MS2 predicts that an ultrathin sheet of Tl4H3F (remark: doubtful: the cell and its end members may not have kept one structure) has an energy of mixing from TlF and TlH as such sheets of 3.888 meV/atom.

DFT-PBEsol predicts that Se substituting for S (site 3 of 6) in Cd2HgS3 (P3m1) (1 in 18) has a substitution energy of 0.11 eV.

MACE-MPA-0 (machine-learned potential) predicts that P replacing S (P_S) (next to 3 Sb) in hexagonal SbNbS4 (P-6m2) (sublattice concentration 1/16) (remark: doubtful: it includes the strain energy of another functional's geometry) has a substitution energy of 0.99 eV.

DFT-PBEsol predicts that the (11-20) surface of Sn2PbSeTe2 (P3m1) (4.4 Å film) has an electron affinity of 3.66 eV.

DFT-r2SCAN gives Ge substituting for Bi in a sheet of SnBiSbSe4 (1 in 4) a substitution energy of 0.89 eV.

DFT (LDA) gives Sb substituting for C in α-cristobalite-like CO2 (P41212) (12.5% Sb) a net spin moment of the cell of 1 μB and a largest spin moment on one atom of 0.422 μB.

DFT-PBE predicts that rhombohedral Y2InAlO6 (R3) has a mean electron effective mass of 0.42 electron masses.

r²SCAN+rVV10 predicts that Ge replacing Al (Ge_Al) in orthorhombic PbAl2O4 (Ama2) (sublattice concentration 1/12) has a substitution energy of 5.72 eV.

DFT-PBEsol gives CdMg3Te4 (Pm) a mean distance from Mg to its 4 nearest neighbours of 2.788 Å.

DFT-PBE predicts that the monoclinic HfNb2C3(100) surface (C2/m) (d_slab = 14.4 Å) (remark: doubtful) has a density of states within about 0.2 eV of the Fermi level of 0.333 states/eV per atom.

PBE+D3(BJ) predicts that an ultrathin sheet of monoclinic ordered Hf0.5Zr0.5Se3 (Pm) (1-layer) has a cleavage energy of 0.44 J/m².

DFT-PBEsol predicts that the trigonal Si3CGe2(11-20) surface (P3m1) (d_slab = 5.5 Å) has a density of states within about 0.2 eV of the Fermi level of 0.422 states/eV per atom.